{"formula": "tetragonal strontium titanate", "sg": "I4/mcm", "case": "titanium-site cadmium, charge -1, spin 1/2, about C1 symmetry, nucleus: Sr with 11 O at 2.45 to 2.96 Å, 2.81 Å from the atom with the most spin", "xc": "PBEsol on HSE06 geometries", "remark": "this charge is never the stable one; some of the distortion may be the host's own; the isotropic part lacks core polarization", "isotropic ⁸⁷Sr hyperfine coupling constant [MHz]": 2.47, "axial hyperfine constant b(⁸⁷Sr) (with A∥ = a + 2b) [MHz]": -0.15}